Calculated properties

Crystal & Space group & System & Method & Ionization energy [eV] \\
\hline
Cd$_5$Se$_4$Te (100) & #82 & t$_{film}$ = 4.9 Å & HSE03 & 6.00 \\
LaOS (110) & #64 & t$_{film}$ = 10.7 Å & DFT (LDA) & 3.90 \\
AgCuSnTe$_3$ (010) & #11 & t$_{film}$ = 4.3 Å & DFT-PBEsol & 4.61 \\
antiferroelectric CNNa (001) & - & t$_{film}$ = 19.4 Å & DFT (LDA) & 7.28 \\
Hf$_4$S$_4$Se$_6$Zr & - & freestanding sheet & vdW-DF-cx & 5.89 \\
MgPbSSe (11$\bar{2}$0) & #187 & t$_{film}$ = 5.9 Å & HSE06@PBE & 5.32 \\
AgS$_2$Sb (010) & #62 & t$_{film}$ = 9.6 Å & PBEsol+D3(BJ) & 5.50 \\
KTe (11$\bar{2}$0) & #194 & t$_{film}$ = 13.9 Å & DFT-PBEsol & 3.79 \\